We ran HISS on F on O's site in amorphous Ga-Zn oxide (Ga:Zn = 1:5) (at an O site originally bonded to Ga at 1.82 Å, Zn at 1.94 Å, Zn at 2.07 Å, Zn at 2.11 Å, Fermi level at the conduction band minimum, against ½F2 and ½O2) (remark: a learned potential made the glass; not checked against measurements; one site in one model) and found that its formation energy (charge +1) is -0.23 eV.
When CoMo2B2 in Immm, no. 71 (r2SCAN structure, axes a < b < c) is calculated with r²SCAN + Boltzmann transport with a constant relaxation time (remark: this method missed its lab check on Hall coefficients for a constant mean free path), the ordinary weak-field Hall coefficient at 295 K (negative if electron-like) (field along a) is 0.424 ×10⁻¹⁰ m³/C, the ordinary weak-field Hall coefficient at 295 K (negative if electron-like) (field along b) is -1.18 ×10⁻¹⁰ m³/C, the ordinary weak-field Hall coefficient at 295 K (negative if electron-like) (field along c) is 1.87 ×10⁻¹⁰ m³/C and the ordinary weak-field Hall coefficient at 295 K (negative if electron-like) (averaged over directions) is 0.370 ×10⁻¹⁰ m³/C.
We ran optB88-vdW//rev-vdW-DF2 on AlH(N(CH3)2) adsorbed on Al-terminated θ-CuAl2(001) (remark: the same calculation in rev-vdW-DF2 missed its lab check) and found that its formation energy (against Al(s), CH4(g), NH3(g) and H2(g)) is 0.12 eV.
We ran transition-state theory on r²SCAN+rVV10 on bis(cyclopentadienyl)ruthenium adsorbed on a full inhibitor layer of butylphosphonic acid (bound by BuPO3H2 → PC4H10O3* + ½ H2; 5.4 per nm²), less one molecule per cell, on bare Cu(111) (1.48 nm² cell) (remark: not checked against measurements; the reference layer relaxed to a lower form; with estimated vibrations) and found that its Arrhenius activation energy of molecular desorption (250 °C) is 0.39 eV, its log10 of the prefactor of molecular desorption in s⁻¹ (250 °C) is 16.3, its log10 of the rate constant of molecular desorption in s⁻¹ (150 °C) is 11.6 and its log10 of the rate constant of molecular desorption in s⁻¹ (250 °C) is 12.5.
When the gas-phase dissociative ionization e⁻ + SnCl4(PMe3) → SnCl4⁺ + PMe3 + 2 e⁻ is calculated with PBE0-D3(BJ)//ωB97X-D3(BJ) (remark: not checked against measurements), the thermochemical threshold energy at 0 K is 12.08 eV.
When polar orthorhombic (Pca21) Hf0.5Zr0.5O2 with In on 12.5% of the cation sites and Ta on 12.5% of the cation sites (stress-free, one quasi-random Hf12Zr12In4Ta4O64 cell, uniform polarization reversal with oxygen crossing the cation planes, through Pbcm) is calculated with HSE06 on r²SCAN+rVV10 geometries, the computed band gap (at the transition state) is 5.1 eV.
We ran PBEsol ΔSCF on r²SCAN+rVV10 geometries on a surface Al atom (bonded to 4 O and F, and to O of the adsorbate; 1.7 Å below the adsorbate-free surface's top heavy atom) beside intact adsorbed HCOOH on amorphous Al2O3 with 7.2 F atoms/nm² (coverage 0.90 per nm²) (remark: its lab check passed, but had no case like this; one small patch, and a learned potential made the glass; the surface is metastable, as it has a lower form) and found that its core-level Al 2p3/2 binding-energy shift (relative to the substrate's own line) is 0.70 eV.
We ran DFT (r2SCAN) on an O atom (bonded to 2 In, 1 Ga and 1 Zn; 3.49 Å from the defect) at interstitial H (charge +1; as a hydroxyl; nearest metals In at 2.3 Å, Ga at 2.6 Å, In at 2.6 Å, In at 2.7 Å and Ga at 2.9 Å) in amorphous InGaZnO_x (In/Ga/Zn molar ratio 2/2/1) (remark: such values missed their lab check; a learned potential made the glass; the sign means little, as η is near 1) and found that its quadrupole coupling C_Q of ¹⁷O is 1.85 MHz and its field-gradient asymmetry η is 0.93.